Simulation summary

HSE06 predicts that Cu4C4N4Se3S (Cm) has a computed bandgap of 3.13 eV.
HSE06 gives the (010) surface of LaCoN3 (C2/m) (4.0 Å film) a computed bandgap of 1.59 eV.
HSEsol gives Hf3Nb2C3N2 (001) (I4/mmm) (11.3 Å thick) a computed bandgap of 0.00 eV.
HSE03 gives a slab cut parallel to the (100) plane of Y2Ge3N4O3 (about 8 Å thick, orientation given in the ordered crystal's axes, with arsenic in place of the outermost nitrogen) a computed bandgap of 0.93 eV.
WC gives Pd6HfGe4 (P-6m2) a computed bandgap of 0.00 eV.
HISS+SOC predicts that BaPd2P4 (I4/mmm) has a computed bandgap of 0.00 eV.
HSE06 gives the (11-20) surface of Mo2C (R-3m) (5.9 Å film) a computed bandgap of 0.00 eV. In experiments on bulk MoC0.5 (alloy, β, hexagonal, P63/mmc), the band gap is 0 eV (a metal, no gap).
r2SCAN predicts that a slab cut parallel to the (001) plane of Y2C (thickness ~8 Å, Sc replacing the outermost Y atoms) has a computed bandgap of 0.00 eV.
HISS predicts that NiPbF6 (10-10) (R-3) (4.5 Å thick) has a computed bandgap of 4.46 eV.
HSE06 predicts that Ca2RuRhO6 (110) (C2/m) (11.9 Å thick) has a computed bandgap of 0.00 eV.
HSE06 predicts that BaSr4Ca8 (100) (C2/m) (6.3 Å thick) has a computed bandgap of 0.00 eV.
LDA predicts that rocksaline MgMoN2 (11-20) (5.8 Å thick) has a computed bandgap of 0.00 eV.
SG4 gives TiSiGe (Pm) a computed bandgap of 0.00 eV.
HSEsol predicts that the (100) surface of CaRuCoSi2 (I-4m2) (8.0 Å film) has a computed bandgap of 0.00 eV.
optB88-vdW predicts that the (100) surface of ZrNbSb (Pnma) (11.0 Å film) has a computed bandgap of 0.00 eV.
HSE06 predicts that Ta5Nb4Pd (P4/mmm) has a computed bandgap of 0.00 eV.